DFT results

Crystal & Symmetry & System & Method & Result \\
\hline
WSSe & P-6m2 & ε_biax = +4.5% in the (0001) plane & GFN1-xTB (tight binding) & energy relative to the unstrained cell 45.70 meV/atom; mean in-plane stress, positive in tension 8.484 GPa \\
SnCl2 & - & sheet & SCAN & electron affinity 4.32 eV \\